1. BaCsI3 (space group P4/nmm): r²SCAN+rVV10 mean atomic volume 46.5 Å³/atom
2. TlLiSb2 (space group P4/mmm): r²SCAN+rVV10 mean atomic volume 25.2 Å³/atom
3. Y5C2I8 (space group C2/m): r²SCAN+rVV10 mean atomic volume 31.7 Å³/atom
4. IrPtB (space group Fddd): DFT-r2SCAN mean atomic volume 12.9 Å³/atom
5. Mg2SrLi2Si2 (space group R-3m): DFT-r2SCAN mean atomic volume 21.1 Å³/atom
6. NiAsP (space group Pmn21): r²SCAN+rVV10 mean atomic volume 14.8 Å³/atom
7. Cs3Sb2I3Br6 (space group P3m1): r²SCAN+rVV10 mean atomic volume 39.6 Å³/atom
8. PbRh3B2 (space group P6/mmm): r²SCAN+rVV10 mean atomic volume 13.3 Å³/atom